Crystal & Symmetry & Case & Theory & Remark & Result \\
\hline
isolated neutral Cu–Ba diatomic system & - & classical trajectories on the repulsive branch of the lowest potential curve found, Cu impinging on stationary Ba, laboratory impact energy & scalar-relativistic r2SCAN & not checked against measurements & nuclear stopping cross-section S$_n$(E) at E = 146 eV 275 eV Å²; nuclear stopping cross-section S$_n$(E) at E = 439 eV 531 eV Å²; nuclear stopping cross-section S$_n$(E) at E = 1463 eV 1010 eV Å²; nuclear stopping cross-section S$_n$(E) at E = 4388 eV 1600 eV Å² \\
IrSi & Pnma & bound H–vacancy pair, with the vacancy on the Si site,, H neighboring 2 Ir, incl. Si vacancy formation, μ_H from H$_2$(g), μ_Si from pure Si & r2SCAN+rVV10 on rescaled r2SCAN geometries & not checked against measurements & solution energy without ZPE correction 3.02 eV; zero-point-corrected dissolution energy (zero-point term from r²SCAN) 3.08 eV \\
SiHCl$_2$ on the Si-terminated C49-TiSi$_2$(021) surface (a < c < b) & - & - & optB88-vdW//rev-vdW-DF2 & the same calculation in rev-vdW-DF2 missed its lab check & formation energy referenced to gas-phase HCl, SiH$_4$ and H$_2$ -2.56 eV \\
C2H2 adsorbed on Rh(111) precovered with 4.0 N per nm² & - & 1.01 nm² cell & rev-vdW-DF2 & this method missed its lab check on clean surfaces & chemisorption or physisorption energy (negative if bound) -2.58 eV; ΔE$_{ads}$ relative to the clean surface (positive = weaker adsorption) 0.28 eV \\
zinc-blende SiGe & - & C$_\text{i}$, an ordered alloy, charge 0, C2v symmetry & r²SCAN & - & average C–Si bond length (2 bonds of the defect C, 64-site supercell, single k-point) 1.785 Å; net integrated spin magnetization 0 μ_B \\
isolated neutral Li–Sc diatomic system & - & lowest electronic state found, relative to the separated-atom limit & scalar-relativistic LDA & not checked against measurements & pair potential V(r) at r = 0.7 Å 73.56 eV; pair potential V(r) at r = 0.8 Å 48.00 eV; pair potential V(r) at r = 0.9 Å 30.91 eV; pair potential V(r) at r = 1 Å 19.65 eV; pair potential V(r) at r = 1.1 Å 12.42 eV; pair potential V(r) at r = 1.2 Å 7.877 eV \\
InGaZnO$_4$ & P2/m & V$_\text{In}$, cation-ordered supercell, global-minimum configuration found per charge state & HSE & not checked against measurements & ΔE^f (q = -3, E$_F$ = E$_v$, hydrostatic, ΔV/V$_0$ = -1.5%) 23 meV; ΔE^f (q = -3, E$_F$ = E$_v$, hydrostatic, ΔV/V$_0$ = +1.5%) -35 meV; ΔE$_{form}$ (-2% biaxial strain, (001) plane, q = -3, E$_F$ at VBM) 26 meV; ΔE$_{form}$ (+2% biaxial strain, (001) plane, q = -3, E$_F$ at VBM) -198 meV; formation energy relative to the unstrained crystal at -1% strain under [100] uniaxial stress, charge -3, Fermi energy at the valence band edge -2 meV; formation energy relative to the unstrained crystal at +1% strain under [100] uniaxial stress, charge -3, Fermi energy at the valence band edge -12 meV \\
t-phase Hf$_{0.5}$Zr$_{0.5}$O$_2$ (P42/nmc) with 6.25% La (cation-site basis) and 1.56% compensating O vacancies (O-site basis) & - & film constrained in plane to the (111) net of the polar phase, biaxially strained by -1%, own lowest-energy orientation, alloy modeled by one Hf$_{15}$Zr$_{15}$La$_2$O$_{63}$ SQS & GGA-PBEsol & not checked against measurements; the tetragonal cell is distorted, and is tetragonal only on average & average high-frequency dielectric constant ε$_∞$ 5.28 \\
SiH2 adsorbed on bare anatase TiO2(101) & - & coverage 0.86 per nm², intact & r2SCAN+rVV10 & the gap nearly closes, so it's sensitive to the cell and method & shortest bond length between an Si atom of the adsorbate and an O atom of the surface 1.67 Å; largest Si-H bond length change upon adsorption -0.045 Å \\
alpha-quartz SiO$_2$ & - & As$_\text{Si}$–F$_\text{O}$ center, charge -1, spin 1/2, about C1 symmetry, nucleus: O with 1 Si at 1.60 Å and 1 As at 1.83 Å, 1.83 Å from the atom with the most spin & HSE & this charge is never the stable one & smallest-magnitude principal value of the ¹⁷O hyperfine tensor 3.30 MHz; ¹⁷O HFC principal value A$_{ii}$ (second largest in magnitude) 4.15 MHz; principal component of A(¹⁷O) with the largest absolute value -17.5 MHz; A$_{iso}$^core(¹⁷O) 4.86 MHz \\
adsorbate layer of CHC on NiSi$_2$(111) with Si termination & - & in-plane cell area 1.15 nm² & rev-vdW-DF2 & - & work function of the adsorbate-covered surface at 0.9 per nm² 4.66 eV; mean atoms-in-molecules (Bader) net charge per adsorbate at 0.9 per square nanometre -1.50 e \\
Pb-doped polar orthorhombic Hf$_{0.5}$Zr$_{0.5}$O$_2$ (Pca2₁) with Pb on 3.12% of cation sites and charge-compensating vacancies on 1.56% of O sites & - & zero stress, one Zr$_{16}$Hf$_{15}$PbO$_{63}$ special quasirandom structure (SQS) & DFT-LDA & not checked against measurements & K$_{VRH}$ 215 GPa; G$_{VRH}$ 108 GPa \\